Compound & Space group & System & Theory & Remark & Weakest principal silicon-29 hyperfine coupling [MHz] & ²⁹Si A-tensor principal component of second-largest magnitude [MHz] & Largest-magnitude principal value of the ²⁹Si hyperfine tensor [MHz] \\
\hline
Si-I & - & $\mathrm{Au_{Si}}$-$\mathrm{C_{i}}$ pair, charge 0, spin 3/2, about Cs symmetry, nucleus: Si with 4 Si at 2.34 to 2.36 Å, 3.2 Å from the atom with the most spin, mean of 2 alike & HSE06 & a state with opposed spins is lower; the ground state is unsure; the isotropic part lacks core polarization & -10.2 & -10.5 & -14.7 \\
β-Si$_3$N$_4$ & - & point defect $\mathrm{Fe_{i}}$, charge -2, spin 1, about Cs symmetry, nucleus: Si with 4 N at 1.71 to 1.74 Å, 3.69 Å from the atom with the most spin, mean of 2 alike & HSE06 & the isotropic part lacks core polarization & 8.82 & 9.67 & 10.3 \\
4H-SiC & P63mc & N on C's site next to interstitial O, 4H polytype, charge 0, spin 1/2, on the quasi-cubic site of C, about Cs symmetry, nucleus: Si with 4 C at 1.88 to 1.89 Å, 2.71 Å from the atom with the most spin, mean of 2 alike & HSE06 & this charge is never the stable one; the isotropic part lacks core polarization & -21.2 & -21.7 & -23.9 \\